Computed values

compound & space group & system & theory & remark & result \\
\hline
clean (111) facet of bixbyite-structured In₂O₃ & - & F atom (bonded to 2 In of the surface) of reacted HF (split into F (on In) and H (on O)), θ = 0.56 nm⁻² & r²SCAN ΔSCF on r²SCAN+rVV10 geometries & its lab check passed, but had no case like this; other products may be lower & core-level F 1s binding energy (from the vacuum level of the adsorbate-free surface, calibrated to one measured line) 688.73 eV \\
a Si dangling bond (backed by two O and one Si) with added S near the interface of SiO2 on Si(110) & - & 1.4 Å into the amorphous SiO2 from interface 1 & r2SCAN meta-GGA & one site in one model; the site was built around H, so may be tight; a lower structure may be missing; the passivant also bonds to other atoms; not checked against measurements & binding energy (positive if bound) relative to a free S atom (charge +1 before and after) 3.18 eV; binding energy (positive if bound) relative to a free S atom (charge 0 before and after) 3.41 eV; binding energy (positive if bound) relative to a free S atom (charge -1 before and after) 4.95 eV; binding energy (positive if bound) relative to a free S atom (Fermi level at the VBM of Si) 3.41 eV; binding energy (positive if bound) relative to a free S atom (Fermi level at mid-gap of Si) 4.08 eV; binding energy (positive if bound) relative to a free S atom (Fermi level at the CBM of Si) 4.46 eV \\
the gas-phase reaction MoOCl4 + SiH3OSiOSiH3 → MoO(SiCl(OSiH3)2)Cl3 & - & second reactant: a molecular model of a twofold Si, which is a silylene; surface modeled: silica & r²SCAN-D4//ωB97X-D3(BJ) & not checked against measurements & activation enthalpy at 298 K (from separated reactants, singlet path) -60.1 kJ/mol \\
InSb (F-43m) with Te on 6.25% of the Sb sites (9.0×10²⁰ cm⁻³) & - & periodic array of neutral dopants, at the undoped r2SCAN+rVV10 lattice, no spin-orbit coupling & HSE06 on r²SCAN geometries & this method missed its lab check & calculated change in the band gap on doping (between the host-like band edges) -0.035 eV \\
ZB gallium monoarsenide & - & Au-for-Ga substitution, neutral defect with 2 unpaired electrons & PBEsol (partly with r²SCAN force constants) + T-matrix and Boltzmann transport & the same calculation in r2SCAN missed its lab check; leaves out scattering by the defect's spin or reorientation; rough, as its electronic state depends on the k-points & threshold defect concentration (lowering the lattice thermal conductivity at 300 K by 10%) 2.4e+18 cm⁻³; threshold defect concentration (lowering the lattice thermal conductivity at 300 K by 50%) 6.6e+19 cm⁻³ \\
α-cristobalite SiO2(101) with 4.9 single silanols per nm² & - & reaction O-Ni(C5H5)* + H2O + H2O → O-Ni(OH)* + CpH + H2O (co-reactant's ligand exchange; following O-H* + NiCp2 → O-Ni(C5H5)* + CpH; the grafted Ni is bonded to one O of the surface), 1.63 nm² cell & rev-vdW-DF2//r²SCAN+rVV10 & not checked against measurements & co-adsorption energy of both molecules before reaction (negative if bound) -1.48 eV; reaction energy (from the separated reactants to the separated products) 1.01 eV; reaction energy (from the separated reactants to the separated products, at the best site found) 0.95 eV; reaction energy (from the separated reactants to the adsorbed products, before desorption) -0.81 eV; desorption energy of both gaseous products 1.82 eV \\
monoclinic hafnium dioxide & - & complex of a F-for-O substitution and a Sr-for-Hf substitution, lowest-energy structure taken separately for each charge & HSE06 hybrid DFT & not checked against measurements & change in formation energy at a hydrostatic volume change of -1.5% (charge -1, Fermi level at the valence band top) 257 meV; change in formation energy at a hydrostatic volume change of +1.5% (charge -1, Fermi level at the valence band top) -258 meV; change in formation energy at -2% biaxial strain in the (001) plane (charge -1, Fermi level at the valence band top) 507 meV; change in formation energy at +2% biaxial strain in the (001) plane (charge -1, Fermi level at the valence band top) -487 meV; change in formation energy at -1% strain under uniaxial stress along [100] (charge -1, Fermi level at the valence band top) 120 meV; change in formation energy at +1% strain under uniaxial stress along [100] (charge -1, Fermi level at the valence band top) -128 meV \\
orthorhombic titanium disilicide & Cmcm & S interstitial migration, pathway passes through substitutional S on the Si site, with the Si atom kicked out & r2SCAN meta-GGA & not checked against measurements; an unconverged hop may be higher & migration barrier for diffusion in three dimensions (without zero-point energy) 1.36 eV; migration barrier for diffusion in three dimensions (with zero-point energy) 1.33 eV \\
zinc-blende indium monophosphide & - & complex of a N-for-P substitution and an O-for-P substitution, charge 0, spin 1/2, about Cs symmetry, nucleus: In with 1 N at 2.25 Å and 2 P at 2.63 Å, with the most spin & PBEsol on HSE06 geometries & the isotropic part lacks core polarization & isotropic ¹¹⁵In hyperfine coupling a 2530 MHz; axial ¹¹⁵In hyperfine coupling b (A∥ = a + 2b) 62.9 MHz \\
WSi2 & I4/mmm & free-standing 4.09 nm thick (110) film, 18 atomic layers & r2SCAN meta-GGA & - & density of states at the Fermi level 0.181 states/(eV atom) \\
Si₃N₄ (β phase) (101̄0), bare prior to replacing 2 N with 3 O (3.0 per square nanometre) & - & recoil ejection of SiO3 from the surface, SiO₃ kicked as a unit along the outward surface normal, shared ligands included, bound by 1 Si-N and 3 O-Si bonds, Si 1.04 Å below the topmost atom, 1.32 nm² supercell, T = 0 K & r2SCAN meta-GGA & - & mean Bader charge of the Si bonded to it (before the kick) 3.10 e \\
Ru_n (n = 2) on a fluorinated α-Al₂O₃(0001) slab with 15.3 bridging F per nm² & - & prior to any reaction with the substrate & DFT (PBEsol) & the same calculation in r2SCAN+rVV10 missed its lab check & energy of the heaped or upright form less the flat-lying form -0.03 eV \\
Si(111)-2×2 with adatoms plus rest atoms, clean & - & C atom (in C2H4O2; bonded to 3 H and C) of reacted acetic acid (inserted into a surface Si-Si bond), θ = 0.65 nm⁻² & PBEsol ΔSCF on r²SCAN+rVV10 geometries & not checked against measurements; the real surface's full reconstruction is left out; other products may be lower & core-level C 1s binding-energy shift (relative to C bonded to 3 H and C in gaseous AcOH) -2.55 eV \\
O-site C near the a-Al₂O₃/a-InGaZn₄O₇ interface & - & 1.9 Å into the a-InGaZn₄O₇ from interface 1 & HSE06 hybrid DFT & one site in one model; a metastable level; includes a wider rearrangement of the stack; this method missed its lab check & transition level above valence band of amorphous InGaZn4O7 (0/-1) 1.40 eV \\
Rh(EtCp)(chd) adsorbed on Rh(111) precovered with 1.3 (EtCp) per nm² & - & 1.57 nm² cell, chd: 1,3-cyclohexadiene & rev-vdW-DF2 & - & net Bader charge on the adsorbate 0.04 e; work function change on adsorption -0.57 eV; highest harmonic wavenumber of the adsorbate 3142 cm-1 \\
lanthanum-doped ZrO₂ in the polar Pca2_1 phase, La on 6.25% of cation sites with compensating V_O on 1.56% of O sites & - & polar-phase (001) in-plane lattice, ε_∥ = +3%, this phase in its lowest-energy epitaxial orientation, single quasirandom Zr₃₀La₂O₆₃ supercell & HSE06 on r²SCAN+rVV10 geometries & not checked against measurements & energy relative to the polar Pca21 film -24.0 meV per formula unit \\
In atom dissolved interstitially in amorphous In₂O₃ & - & charge: +3, configurational average over supercells & r2SCAN meta-GGA & a learned potential made the glass & Bader charge of In (at the start of migration) 1.93 e; net spin moment (at the start of migration) 0.0 μB; distance from In to its nearest atom (at the start of migration) 2.04 Å; strain energy of the glass (at the start of migration) 3.71 eV \\
interstitial Si near the interface of Si4O5N2 on Si(001) & - & 1.6 Å into the Si from interface 1, bonded to 5 Si at charge +2, bonded to 4 Si at charge -1 & HSE06 hybrid DFT & one site in one model; the defect moves or rebonds away from this site; its depth differs with its charge; this method missed its lab check & transition level above valence band of Si (+2/+1) 0.05 eV; transition level below conduction band of Si (+2/+1) 1.08 eV; transition level above valence band of amorphous Si4O5N2 (+2/+1) 2.55 eV; transition level below conduction band of amorphous Si4O5N2 (+2/+1) 3.45 eV \\
tetragonal Ru₂Al₃ & I4/mmm & free-standing 0.44 nm diameter [110] nanowire, 5-atom Al₃Ru₂ repeat unit & r2SCAN meta-GGA & magnetic here, unlike the bulk, perhaps spuriously & mean change in bond length on relaxing from the ideal cut -3.8 %; largest distance between nuclei across the wire 3.0 Å \\
amorphous Ga₂O₃ (a-Ga₂O₃) & - & Ga atom (bonded to 5 O; 3.73 Å from the defect) at an O vacancy (charge 0; the missing O was bonded to 3 Ga; nearest metals Ga at 1.6 Å, Ga at 1.7 Å, Ga at 1.8 Å, Ga at 3.2 Å and Ga at 3.4 Å) & HSE06 on r²SCAN geometries & such values missed their lab check; a learned potential made the glass & quadrupole coupling C_Q of ⁷¹Ga -23.9 MHz \\
Pca2_1 HfO₂:(Gd,Si) with 12.5% Gd and 6.25% Si on the cation sublattice and 3.12% charge-compensating V_O on the O sublattice & - & fully relaxed Hf₂₆Gd₄Si₂O₆₂ supercell, one special quasi-random structure & r²SCAN+rVV10 & the polar phase is strongly distorted & mean polar displacement of the anions from their fluorite sites 0.194 Å \\
wurtzite AlN co-doped with 12.5% Mg and 12.5% Zr on the cation sublattice, with the dopants restricted to every other basal plane & - & Al₃₆Mg₆Zr₆N₄₈ cell at zero stress, most favorable ferroelectric switching path found without constraints in 48 formula units & HSE06 on r²SCAN+rVV10 geometries & not checked against measurements & switching barrier 71.4 meV per formula unit \\
gaseous Ir(cod) & - & name: (1,5-cyclooctadiene)iridium & binary-encounter-Bethe (BEB) theory on G0W0 levels//ωB97X-D3(BJ) & not checked against measurements & total electron-impact ionization cross section at 50 eV 31.0 Å²; total electron-impact ionization cross section at 70 eV 31.9 Å²; total electron-impact ionization cross section at 100 eV 30.5 Å²; total electron-impact ionization cross section at 200 eV 23.8 Å²; total electron-impact ionization cross section at 500 eV 13.8 Å²; total electron-impact ionization cross section at 1000 eV 8.29 Å² \\
wurtzite AlN & P63mc & Ir on Al's site, charge -1, spin 3/2, about C3v symmetry, nucleus: Ir with 4 N at 2.10 to 2.14 Å, part of the defect and with the most spin & HSE06 hybrid DFT & transition-metal guests' couplings missed their lab check; much of the isotropic part may be the PAW potential's error; the PAW potential made test molecules' isotropic parts too large; the orbital term is left out, and may be large; the isotropic part lacks core polarization; in a test radical the isotropic part was over 25% off the all-electron value & principal ¹⁹³Ir hyperfine value (smallest in size) -56.4 MHz; principal ¹⁹³Ir hyperfine value (middle in size) -60.5 MHz; principal ¹⁹³Ir hyperfine value (largest in size) -60.5 MHz \\